Simulation summary

Calculations on the (H_i–Ti_Hf) defect complex in monoclinic HfO2 (P21/c) (in the q = +1 charge state) with r2SCAN (remark: such values missed their lab check) yield an initial-state O 1s binding-energy shift from the perfect crystal (one atom 3.0 Å from the defect's centre, the lower in value of 2 sorts there) of 0.21 eV, an initial-state O 1s binding-energy shift from the perfect crystal (one atom 3.0 Å from the defect's centre, the higher in value of 2 sorts there) of 0.27 eV, an initial-state O 1s binding-energy shift from the perfect crystal (one atom 3.1 Å from the defect's centre) of 0.32 eV, an initial-state O 1s binding-energy shift from the perfect crystal (one atom 3.3 Å from the defect's centre) of 0.20 eV, an initial-state O 1s binding-energy shift from the perfect crystal (one atom 3.7 Å from the defect's centre) of 0.38 eV and an initial-state O 1s binding-energy shift from the perfect crystal (one atom 4.0 Å from the defect's centre) of 0.14 eV. With PW6B95-D3(BJ)//ωB97X-D3(BJ), we obtain for the gas-phase ligand exchange SiH(CH3)3 + SiH2Cl2 → SiCl(CH3)3 + SiH3Cl (remark: not checked against measurements) a reaction enthalpy at 298 K of -19.8 kJ/mol. Calculations on the reaction SiH2N(CH3)2* → N(CH3)2* + SiH2* on Mo(111) with harmonic transition-state theory on RPBE//rev-vdW-DF2 yield a log10 of the forward rate constant in s⁻¹ (200 °C) of 9.0, a log10 of the forward rate constant in s⁻¹ (300 °C) of 9.9, a log10 of the forward rate constant in s⁻¹ (400 °C) of 10.5 and a log10 of the backward rate constant in s⁻¹ (300 °C, per site at unit coverages) of 9.0. With rev-vdW-DF2, we obtain for an ordered monolayer of the thiol C2H6S (R-SH → RS* + ½ H2, R = ethyl) on (100) face of bare copper (coverage 3.94 molecules nm⁻², 1 per surface cell) (remark: this kind of calculation missed its lab check; without the metal adatoms that real thiolates bind; such changes were mostly too negative) a change in work function on coating of -1.80 eV. With r2SCAN on r2SCAN+rVV10 geometries, we obtain for a Si atom (bonded to 3 C and Te; one of 2 alike) of gaseous bis(trimethylsilyl)tellurium (Te(SiMe3)2) (isolated molecule) a Bader charge of Si (ground state) of 2.49 e and a Bader charge of Si (with the core hole, counting its charge) of 1.34 e. With ωB97M-V//ωB97X-D3(BJ), we obtain for the gas-phase dissociation Zr(OH)3⁻ → Zr(OH)2⁻ + OH (remark: not checked against measurements) a dissociation energy at 0 K of 5.32 eV. With PBEsol, we obtain for polar orthorhombic (space group No. 29) ZrO2 co-substituted with Y (6.25% of cation sites) and Ge (3.12% of cation sites) plus compensating O-site vacancies (1.56% of O sites) (mechanically free, single Zr29Y2GeO63 SQS, monodomain, long axis as 1, polarization as 3, sign of P taken from the fluorite reference) (remark: not checked against measurements) a piezoelectric constant e31 of -0.95 C/m², a piezoelectric constant e32 of -1.52 C/m², a piezoelectric constant e15 of -0.03 C/m² and a piezoelectric constant e24 of 0.77 C/m². Calculations on an O atom (bonded to 3 In; 3.21 Å from the defect) at an O vacancy (charge 0; the missing O was bonded to 2 In, 1 Ga and 1 Zn; nearest metals In at 1.9 Å, Zn at 2.0 Å, Ga at 2.0 Å, In at 2.1 Å and Zn at 3.3 Å) in InGaZnO4 (amorphous) with r2SCAN (remark: such values missed their lab check; a learned potential made the glass) yield a quadrupole coupling C_Q of ¹⁷O of 4.41 MHz and a field-gradient asymmetry η of 0.58.